* tetragonal PdCu4 (space group P4_2/m, No. 84), -2.4% biaxial strain in the (001) plane: PBEsol density of states within about 0.4 eV of the Fermi level 0.339 states/eV per atom, energy relative to the unstrained cell 7.597 meV/atom, mean in-plane stress, positive in tension -3.990 GPa